Simulation summary

A Ga atom (bonded to 5 O; to 4 O without the defect; 2.45 Å from the defect) at interstitial H (charge -1; as a hydroxyl; nearest metals Ga at 2.4 Å, Ga at 2.4 Å, Zn at 2.6 Å, Zn at 3.1 Å and Zn at 3.1 Å) in amorphous InGaZnO4 was studied in r²SCAN (remark: not checked against measurements; a learned potential made the glass; metals trap two of the electrons, and in HSE06 such forms are almost never as stable as charge +1; includes a lasting rearrangement of the glass; without the cell's charged background, about 0.2 eV higher per unit of positive charge; with the core hole its sign may differ), where its Ga 1s binding energy shift in the initial-state approximation, relative to the Ga mean in the pristine film equals -0.41 eV and its initial-state Ga 1s core-level binding energy shift relative to the same atom in the defect-free structure equals -0.51 eV.